Simulation summary

1. (10-10) hexagonal WCo5 surface (P-62m), 11.3 Å slab: HSE (remark: doubtful: the cells may be in different spin or electronic states, so their differences needn't come from the stated change) net moment 1.41 μB/atom
2. MnSnSe4 (P2/m), sheet, 3 layers: rVV10 net moment 0.46 μB/atom